Computed values

When the reaction [C5H7O2]* + Mo(cht)(CO)3 → [C5H7O2]Mo(cht)(CO)2* + CO (Mo(cht)(CO)3 = tricarbonyl(cycloheptatriene)molybdenum) at a full inhibitor layer of acetylacetone (enol) (bound by Hacac + NH2* → C5H7O2* + NH3; 3.4 per nm²) on amorphous Si₃N₄ with 4.3×10¹⁴ cm⁻² NH₂ and 4.3×10¹⁴ cm⁻² NH (lateral cell area: 1.16 nm²) is calculated with r2SCAN+rVV10 (remark: an unconfirmed saddle; one patch of a glass that a learned potential made; the slab has a lower form), the transition-state Mo–O distance (reacting atoms) is 2.29 Å and the transition-state Mo–C distance (reacting atoms) is 2.45 Å.
We ran r2SCAN+rVV10 on the reaction MoCl5 → MoCl4* + Cl* at a full inhibitor layer of butyl(dimethylamino)dimethylsilane (bound by SiMe2(nBu)(NMe2) + H* → SiC6H15* + C2H7N; 2.7 per nm²), less one molecule per cell, on non-crystalline Al₂O₃ with 7.2 surface OH groups per square nanometer (lateral cell area: 1.11 nm²) (remark: an unconfirmed saddle; one patch of a glass that a learned potential made; the reference layer relaxed to a lower form; the slab has a lower form) and found that its transition-state Mo–O distance (reacting atoms) is 2.11 Å, its transition-state Cl–Al distance (reacting atoms) is 2.52 Å and its transition-state Mo–Cl distance (reacting atoms) is 2.88 Å.